First-principles data

With sX-LDA, we obtain for the (11-20) surface of RbAlSbH in R3m (17.5 Å film) an ionization energy of 4.01 eV.